1. the gas-phase reaction Ru(dmbd)(CO)3 → Ru(dmbd)(CO)2 + CO, dmbd: 2,3-dimethylbutadiene: RPBE//PBE0-D3(BJ) (remark: the same calculation in ωB97M-V missed its lab check) Δ_rH(298 K) 145.7 kJ/mol
2. gas-phase reaction MoHCp(CO)3 → MoCp(CO)3 + H: r2SCAN+rVV10//PBE0-D3(BJ) (remark: not checked against measurements) Δ_rH(298 K) 275.8 kJ/mol
3. the gas-phase reaction BH2Et → BH3 + C2H4: ωB97M-V//PBE0-D3(BJ) (remark: not checked against measurements) ΔH_rxn at 298 K 142.0 kJ/mol, ΔG_r at 298 K and 1 bar 105 kJ/mol, ΔG_r at 500 K and 1 bar 79 kJ/mol, ΔG_r at 700 K and 1 bar 54 kJ/mol
4. gas-phase ligand exchange InCp + AlCl3 → InCl + AlCpCl2: CCSD(T)//ωB97X-D3(BJ) (remark: not checked against measurements) Δ_rH(298 K) 46.7 kJ/mol
5. gas-phase reaction SiH3(iBu) → SiH2 + isobutane: ωB97M-V//PBE0-D3(BJ) ΔH_rxn at 298 K 216.1 kJ/mol, ΔG_r at 298 K and 1 bar 174 kJ/mol, ΔG_r at 500 K and 1 bar 144 kJ/mol, ΔG_r at 700 K and 1 bar 116 kJ/mol
6. gas-phase reaction HfCpCl3 + Si(OH)2(OSiH3)2 → Hf(OSi(OH)(OSiH3)2)CpCl2 + HCl, second reactant: a molecular model of a geminal silanol; surface modeled: silica: PBE0-D3(BJ)//ωB97X-D3(BJ) (remark: not checked against measurements) Δ_rH(298 K) -5.6 kJ/mol
7. gas-phase reaction Sn(OEt)4 + H2O → Sn(OH)(OEt)3 + EtOH: ωB97M-V//PBE0-D3(BJ) (remark: not checked against measurements) ΔH_rxn at 298 K 5.8 kJ/mol, ΔG_r at 298 K and 1 bar -6 kJ/mol, ΔG_r at 500 K and 1 bar -16 kJ/mol, ΔG_r at 700 K and 1 bar -26 kJ/mol
8. the gas-phase ligand exchange HfF4 + Si2H6 → HfHF3 + SiH3SiH2F: PW6B95-D3(BJ)//ωB97X-D3(BJ) (remark: not checked against measurements) Δ_rH(298 K) 97.9 kJ/mol
9. gas-phase reaction CH3CH2SH + Si(OH)(OSiH3)3 → H2O + Si(OSiH3)3(SCH2CH3), second reactant: a molecular model of a lone silanol; surface modeled: silica: PW6B95-D3(BJ)//ωB97X-D3(BJ) (remark: not checked against measurements) Δ_rH(298 K) 48.8 kJ/mol
10. gas-phase reaction PdCp(allyl) + H2O → Pd(allyl)(OH) + CpH: r2SCAN-D4//PBE0-D3(BJ) (remark: not checked against measurements) ΔH_rxn at 298 K 122.1 kJ/mol
11. the gas-phase reaction Zn(OEt)2 + NH3 → Zn(NH2)(OEt) + EtOH: ωB97M(2)//PBE0-D3(BJ) (remark: not checked against measurements) ΔH_rxn at 298 K 16.4 kJ/mol
12. gas-phase proton-transfer reaction BCl3 + HI → BCl2I + HCl: r2SCAN-D4//ωB97X-D3(BJ) Δ_rH(298 K) 28.5 kJ/mol
13. gas-phase abstraction Rh(Me-amd)(CO)2 + OH → Rh(CH3NC(CH3)NCH2)(CO)2 + H2O, Me-amd: N,N'-dimethylacetamidinate: PW6B95-D3(BJ)//ωB97X-D3(BJ) (remark: the same calculation in ωB97M-V missed its lab check on transition metals' reaction enthalpies) Δ_rH(298 K) -137.1 kJ/mol
14. the gas-phase reaction BH2N(C(CH3)(NCH(CH3)2))(CH(CH3)2) → CH3CH(CH3)NC(CH3)NC(CH3)CH3 + BH3: rev-vdW-DF2//PBE0-D3(BJ) (remark: not checked against measurements) Δ_rH(298 K) 237.8 kJ/mol
15. the gas-phase addition OsO4 + HCl → OsO3(OH)Cl: PBE0-D3(BJ)//ωB97X-D3(BJ) (remark: not checked against measurements) Δ_rH(298 K) 53.3 kJ/mol
16. gas-phase reaction Ir(EtCp)(CO)2 + NH3 → Ir(NH2)(CO)2 + EtCpH: CCSD(T)//PBE0-D3(BJ) (remark: not checked against measurements) ΔH_rxn at 298 K 158.7 kJ/mol